solid Lu(diglyme)(hfac)3, molecular crystal, space group Pna21, 4 formula units per primitive cell, hypothetical packing copied from the Tb analogue | rev-vdW-DF2 (remark: this method missed its lab check on differences between like compounds; this functional's sublimation energies depend on the pseudopotentials) | static-lattice sublimation energy 143.9 kJ/mol | sublimation enthalpy at 298 K, estimated as the static lattice energy magnitude minus 2RT 139.0 kJ/mol | energy required to separate the crystal into isolated molecules frozen at their crystal geometry 154.7 kJ/mol | conformational energy change from the in-crystal to the relaxed gas-phase geometry -10.8 kJ/mol
solid Mn(C3HF4)(CO)5 (C3HF4 has SMILES FC(F)=[C-]C(F)F), molecular solid crystallizing in P21/c, primitive cell containing 4 formula units | r2SCAN-D4//rev-vdW-DF2 (remark: the same calculation in rev-vdW-DF2 missed its lab check on differences between like compounds) | static-lattice sublimation energy 85.9 kJ/mol | molar sublimation enthalpy Δ_subH_m(298 K) 80.8 kJ/mol | dispersion component (D4) of the static energy of sublimation 47.9 kJ/mol
solid Fe(C8H10O4)(CO)3 (C8H10O4 has SMILES C=C(C(=C)C(=O)OC)C(=O)OC), molecular solid crystallizing in P21/c, primitive cell containing 4 formula units | PBE0-D4//rev-vdW-DF2 (remark: the same calculation in rev-vdW-DF2 missed its lab check on differences between like compounds) | static-lattice sublimation energy 101.3 kJ/mol | molar sublimation enthalpy Δ_subH_m(298 K) 95.2 kJ/mol | dispersion component (D4) of the static energy of sublimation 94.6 kJ/mol
solid Gd(thd)3(C7H10N2) (C7H10N2 has SMILES CN(C)c1ccncc1), molecular crystal (space group P21, 2 formula units/primitive cell), hypothetical packing transplanted from the Tb analogue | r2SCAN+rVV10//rev-vdW-DF2 (remark: the same calculation in rev-vdW-DF2 missed its lab check on differences between like compounds) | static-lattice sublimation energy 223.4 kJ/mol | sublimation enthalpy at 298 K, estimated as the static lattice energy magnitude minus 2RT 218.5 kJ/mol
sublimation 1/3 Cu3(C9H15N2)3(s) → CuC9H15N2(g) (C9H15N2 has SMILES CC(C)c1cc(C(C)C)[n-]n1), molecular solid crystallizing in P21/c, primitive cell containing 4 formula units | PBE0-D4//rev-vdW-DF2 (remark: the same calculation in rev-vdW-DF2 missed its lab check on differences between like compounds) | static-lattice sublimation energy 346.3 kJ/mol | sublimation enthalpy at 298 K, estimated as the static lattice energy magnitude minus 2RT 341.3 kJ/mol
the sublimation 1/4 Cu4(C6H6F9O3P)4(O2CCF3)4(s) → CuC8F12H6O5P(g) (C6H6F9O3P has SMILES FC(F)(F)COP(OCC(F)(F)F)OCC(F)(F)F), molecular crystal, space group C2/c, 2 formula units per primitive cell, an ordered model of a disordered crystal | rev-vdW-DF2 (remark: this method missed its lab check on differences between like compounds; this functional's sublimation energies depend on the pseudopotentials) | static-lattice sublimation energy 156.5 kJ/mol | sublimation enthalpy at 298 K, estimated as the static lattice energy magnitude minus 2RT 151.5 kJ/mol
solid Mn(C7H11)(CO)3 (C7H11 has SMILES C=C(C)[CH-]C(=C)C), molecular solid crystallizing in P21/m, primitive cell containing 2 formula units | rev-vdW-DF2 (remark: this method missed its lab check on differences between like compounds; this functional's sublimation energies depend on the pseudopotentials) | static-lattice sublimation energy 90.9 kJ/mol | molar sublimation enthalpy Δ_subH_m(298 K) 85.9 kJ/mol | energy required to separate the crystal into isolated molecules frozen at their crystal geometry 91.8 kJ/mol | conformational energy change from the in-crystal to the relaxed gas-phase geometry -0.9 kJ/mol
sublimation Zn2(C7H14NS2)4(s) → Zn2(C7H14NS2)4(g) (C7H14NS2 has SMILES CCCCN(CC)C(=S)[S-]), molecular crystal, space group Pbca, 4 formula units per primitive cell, an ordered model of a disordered crystal | PBE0-D4//rev-vdW-DF2 (remark: the same calculation in rev-vdW-DF2 missed its lab check on differences between like compounds) | static-lattice sublimation energy 235.3 kJ/mol | sublimation enthalpy at 298 K, estimated as the static lattice energy magnitude minus 2RT 230.3 kJ/mol | dispersion component (D4) of the static energy of sublimation 243.6 kJ/mol
the sublimation Au3(C5HF6N2)3(s) → Au3(C5HF6N2)3(g) (C5HF6N2 has SMILES FC(F)(F)c1cc(C(F)(F)F)[n-]n1), molecular crystal, space group P-1, 2 formula units per primitive cell | rev-vdW-DF2 (remark: this method missed its lab check on differences between like compounds; this functional's sublimation energies depend on the pseudopotentials) | static-lattice sublimation energy 163.3 kJ/mol | sublimation enthalpy at 298 K, estimated as the static lattice energy magnitude minus 2RT 158.4 kJ/mol | energy required to separate the crystal into isolated molecules frozen at their crystal geometry 174.8 kJ/mol | conformational energy change from the in-crystal to the relaxed gas-phase geometry -11.5 kJ/mol
solid C3H6NSb (SMILES [CH3][Sb]([CH3])[C]#N), molecular solid crystallizing in C2/c, primitive cell containing 4 formula units | PBE0-D4//rev-vdW-DF2 (remark: the same calculation in rev-vdW-DF2 missed its lab check on differences between like compounds) | static-lattice sublimation energy 87.4 kJ/mol | molar sublimation enthalpy Δ_subH_m(298 K) 82.9 kJ/mol | dispersion component (D4) of the static energy of sublimation 59.3 kJ/mol
solid C3H12BN (SMILES [BH3-][NH2+]CCC), molecular crystal, space group P21/c, 4 formula units per primitive cell | rev-vdW-DF2 (remark: this method missed its lab check on differences between like compounds; this functional's sublimation energies depend on the pseudopotentials) | static-lattice sublimation energy 100.5 kJ/mol | molar sublimation enthalpy Δ_subH_m(298 K) 95.8 kJ/mol | energy required to separate the crystal into isolated molecules frozen at their crystal geometry 103.6 kJ/mol | conformational energy change from the in-crystal to the relaxed gas-phase geometry -3.1 kJ/mol
solid Hf(C9H16NO2)2(NEt2)2 (C9H16NO2 has SMILES COCCCN=C(C)C=C(C)[O-]), molecular solid in C2/c, primitive cell of 2 formula units, assumed to pack like the corresponding zirconium compound | r2SCAN-D4//rev-vdW-DF2 (remark: the same calculation in rev-vdW-DF2 missed its lab check on differences between like compounds) | static-lattice sublimation energy 142.2 kJ/mol | sublimation enthalpy at 298 K, estimated as the static lattice energy magnitude minus 2RT 137.2 kJ/mol | dispersion component (D4) of the static energy of sublimation 100.9 kJ/mol
solid CuGa2(C5H10O2)2(tBu)4 (C5H10O2 has SMILES CC(C)(C[O-])C[O-]), crystalline molecular solid, P-1, 3 formula units per primitive unit cell, crystallographic disorder removed in the model | r2SCAN+rVV10//rev-vdW-DF2 (remark: the same calculation in rev-vdW-DF2 missed its lab check on differences between like compounds) | static-lattice sublimation energy 150.8 kJ/mol | sublimation enthalpy at 298 K, estimated as the static lattice energy magnitude minus 2RT 145.8 kJ/mol
solid Ga(C8H13O3)3 (C8H13O3 has SMILES CC([O-])=CC(=O)OC(C)(C)C), molecular solid in P21/c, primitive cell of 4 formula units, assumed to pack like the corresponding aluminum compound | rev-vdW-DF2 (remark: this method missed its lab check on differences between like compounds; this functional's sublimation energies depend on the pseudopotentials) | static-lattice sublimation energy 162.0 kJ/mol | sublimation enthalpy at 298 K, estimated as the static lattice energy magnitude minus 2RT 157.0 kJ/mol | energy required to separate the crystal into isolated molecules frozen at their crystal geometry 174.4 kJ/mol | conformational energy change from the in-crystal to the relaxed gas-phase geometry -12.4 kJ/mol
solid Fe(C11H23ClGeN2)(CO)4 (C11H23ClGeN2 has SMILES CC(C)[N]1C(C(C)(C)C)=[N+](C(C)C)[Ge-]1[Cl]), molecular crystal, space group Pbca, 8 formula units per primitive cell | r2SCAN-D4//rev-vdW-DF2 (remark: the same calculation in rev-vdW-DF2 missed its lab check on differences between like compounds) | static-lattice sublimation energy 115.5 kJ/mol | sublimation enthalpy at 298 K, estimated as the static lattice energy magnitude minus 2RT 110.5 kJ/mol | dispersion component (D4) of the static energy of sublimation 71.4 kJ/mol
solid Ce(C13H32N3Si2)(hmds)2 (C13H32N3Si2 has SMILES CC(C)N=C([N-]C(C)C)N([Si](C)(C)C)[Si](C)(C)C), molecular crystal, space group P21/c, 4 formula units per primitive cell | PBE0-D4//rev-vdW-DF2 (remark: the same calculation in rev-vdW-DF2 missed its lab check on differences between like compounds) | static-lattice sublimation energy 136.8 kJ/mol | sublimation enthalpy at 298 K, estimated as the static lattice energy magnitude minus 2RT 131.9 kJ/mol | dispersion component (D4) of the static energy of sublimation 176.1 kJ/mol
solid Mn(C13H19)(CO)2 (C13H19 has SMILES C=CCCc1c(C)c(C)c(C)[c-]1C), molecular solid in P21/c, primitive cell of 4 formula units, assumed to pack like the corresponding rhenium compound | r2SCAN-D4//rev-vdW-DF2 (remark: the same calculation in rev-vdW-DF2 missed its lab check on differences between like compounds) | static-lattice sublimation energy 98.5 kJ/mol | sublimation enthalpy at 298 K, estimated as the static lattice energy magnitude minus 2RT 93.5 kJ/mol | dispersion component (D4) of the static energy of sublimation 63.1 kJ/mol